Simulation summary

Crystal & System & Functional & Remark & Formation energy (q = 0) [eV] & Formation energy (q = -1) [eV] \\
\hline
interstitial hydrogen close to the interface of nitridated SiO2 on the polar faces of 4H-SiC & 1.0 Å into the amorphous SiO2 from interface 2, the C face, (000-1), of 4H-SiC against nitrided SiO2, bonded to 1 O at charge +1, bonded to 1 O at charge -1, Fermi level at the VBM of 4H-SiC, against H2 molecules & HISS & one site in one model; the H stays a proton, with its electrons on the stack's own atoms; not checked against measurements & -0.38 & 1.45 \\